Computed values

| Crystal | Space group | Theory | Result |
|---|---|---|---|
| InZn2Sr5 | No. 140 | DFT (r2SCAN) | per-atom electron population of the occupied Zn(3d) states 10; zinc 3d band centre (filled states only, Fermi level at zero) -7.24 eV; per-atom electron population of the occupied In(5s) states 1.7; indium 5s band centre (filled states only, Fermi level at zero) -5.03 eV; per-atom electron population of the occupied In(5p) states 3.8; indium 5p band centre (filled states only, Fermi level at zero) -0.86 eV |
| CsRb2MoCl6 | Pmmn | r²SCAN+U+rVV10 | per-atom electron population of the occupied Cs(5p) states 6.0; VBM-referenced center of mass of the occupied Cs 5p partial DOS -7.16 eV; per-atom electron population of the occupied Rb(4p) states 6.0; VBM-referenced center of mass of the occupied Rb 4p partial DOS -9.58 eV; per-atom electron population of the occupied Mo(4d) states 4.5; VBM-referenced center of mass of the occupied Mo 4d partial DOS -2.43 eV |
| Au5Sc4Sr | No. 123 | DFT (r2SCAN) | per-atom electron population of the occupied Sc(3d) states 1.9; scandium 3d band centre (filled states only, Fermi level at zero) -2.43 eV; per-atom electron population of the occupied Au(5d) states 9.6; gold 5d band centre (filled states only, Fermi level at zero) -5.09 eV |
| BiAg5Pd6 | No. 65 | DFT (r2SCAN) | per-atom electron population of the occupied Bi(6p) states 3.1; bismuth 6p band centre (filled states only, Fermi level at zero) -4.35 eV |
| Pt6CaB4 | No. 164 | DFT (r2SCAN) | per-atom electron population of the occupied Pt(5d) states 8.9; platinum 5d band centre (filled states only, Fermi level at zero) -3.64 eV; per-atom electron population of the occupied B(2p) states 2.6; boron 2p band centre (filled states only, Fermi level at zero) -4.88 eV |
| ZnCaKF6 | No. 74 | DFT (r2SCAN) | per-atom electron population of the occupied K(3p) states 6.0; VBM-referenced center of mass of the occupied K 3p partial DOS -9.52 eV; per-atom electron population of the occupied Zn(3d) states 9.7; VBM-referenced center of mass of the occupied Zn 3d partial DOS -4.59 eV; per-atom electron population of the occupied F(2p) states 5.7; VBM-referenced center of mass of the occupied F 2p partial DOS -1.68 eV |
| In5PtBa | No. 123 | DFT (r2SCAN) | per-atom electron population of the occupied In(5p) states 2.0; indium 5p band centre (filled states only, Fermi level at zero) -2.87 eV |
| BiPd14Cr | No. 123 | DFT (r2SCAN) | per-atom electron population of the occupied Bi(6p) states 2.9; bismuth 6p band centre (filled states only, Fermi level at zero) -4.75 eV |